Simulation summary

Formula, Space group, Functional, Atomic volume [Å³ per atom]
Hf₄Al₃, "P6/mmm, No. 191", TM, 18.7
In₂Ga₂AsP₂Sb, "P2, No. 3", DFT (PBEsol), 25.4
ZnLi₃, "I4/mmm, No. 139", DFT (PBEsol), 15.9
Rh₂Al₃, "I4/mmm, No. 139", DFT (PBEsol), 13.7
In₃GaTe₂SeS, "Cm, No. 8", HSE06+D3(BJ), 29.6
Pd₄Zn₃Al, "I4/mmm, No. 139", HISS+SOC, 14.1
Y2PtCd, Fm-3m, DFT (PBEsol), 22.4
half-Heusler LiMgAs, -, PET-OMat-S (machine-learned potential), 19.9